Calculated properties

crystal & theory & remark & result \\
\hline
GeAsTe glass (atomic ratio Ge:As:Te = 34:26:40) & r²SCAN+D3 & a learned potential made the glass & calculated bandgap energy with band tails omitted 1.02 eV \\
amorphous Si72Al28 oxynitride with 20% N & r²SCAN & a learned potential made the glass & dielectric constant κ (static) 5.60 \\
amorphous Si32Te53S15 & r²SCAN with HSE06's shift & a learned potential made the glass; this method failed a lab check: Tauc gap, between like materials & calculated optical gap E$_{opt}$ from Tauc extrapolation 1.27 eV \\
amorphous Si73Al27 oxynitride with 21% N & r²SCAN with HSE06's shift & a learned potential made the glass & calculated optical gap E$_{opt}$ from Tauc extrapolation 5.71 eV; index of refraction at 633 nm 1.641 \\
amorphous La58Al42 oxide & r²SCAN with HSE06's shift & a learned potential made the glass & calculated optical gap E$_{opt}$ from Tauc extrapolation 5.38 eV; index of refraction at 633 nm 1.914 \\
Si–B–Al–O–N glass (27 at.% Si, 9.5 at.% B, 3.2 at.% Al, 35 at.% O and 25.3 at.% N) & r²SCAN with HSE06's shift & a learned potential made the glass & calculated optical gap E$_{opt}$ from Tauc extrapolation 5.43 eV; index of refraction at 633 nm 1.691 \\
AsSbSe glass (atomic ratio As:Sb:Se = 33:16:51) & r²SCAN with HSE06's shift & a learned potential made the glass & index of refraction at 1550 nm 3.228 \\
Si:H glass (65 at.% Si and 35 at.% H, density 1.996 g/cm³) & r²SCAN+rVV10 & a learned potential made the glass & tensile modulus 68.0 GPa; average coordination number Z 4.00; bond length (mean) 2.337 Å; formation energy per atom (E$_{form}$) 0.195 eV atom⁻¹; hydrostatic stress (compression positive) 2.3 GPa \\
AsTeSe glass (atomic ratio As:Te:Se = 48:12:40) & r²SCAN with HSE06's shift & a learned potential made the glass & index of refraction at 1550 nm 3.283 \\
Mg$_{24.7}$Si$_{16.8}$O$_{58.4}$ glass & HSE06 & a learned potential made the glass & calculated bandgap with tail states 5.34 eV \\
In$_{26.8}$Ga$_{6.8}$Al$_{6.4}$O$_{60}$ glass & r²SCAN+rVV10 & a learned potential made the glass & volumetric mass density 6.160 g/cm³; tensile modulus 120 GPa; mean number of nearest neighbours around a cation 5.35; bond length (mean) 2.076 Å; formation energy per atom (E$_{form}$) -2.05 eV atom⁻¹ \\
SiB:H glass (28 at.% Si, 54 at.% B and 18 at.% H, density 1.640 g/cm³) & r²SCAN+rVV10 & a learned potential made the glass & tensile modulus 74.6 GPa; average coordination number Z 5.24; bond length (mean) 1.937 Å; formation energy per atom (E$_{form}$) 0.188 eV atom⁻¹; hydrostatic stress (compression positive) -1.4 GPa \\
Si$_{23.4}$B$_{9}$P$_{2.1}$O$_{65.5}$ glass & r²SCAN with HSE06's shift & a learned potential made the glass & calculated optical gap E$_{opt}$ from Tauc extrapolation 8.27 eV; index of refraction at 633 nm 1.471 \\
amorphous Sn76In24 oxide & r²SCAN & a learned potential made the glass & dielectric constant κ (static) 16.3 \\
SiSbTeSe glass (atomic ratio Si:Sb:Te:Se = 12:19:28:41) & r²SCAN with HSE06's shift & a learned potential made the glass & index of refraction at 1550 nm 3.161 \\
In$_{24.1}$Zn$_{15.5}$Ga$_{3.4}$O$_{56.9}$ glass & r²SCAN+rVV10 & a learned potential made the glass & volumetric mass density 6.448 g/cm³; tensile modulus 106 GPa; mean number of nearest neighbours around a cation 5.12; bond length (mean) 2.092 Å; formation energy per atom (E$_{form}$) -1.73 eV atom⁻¹ \\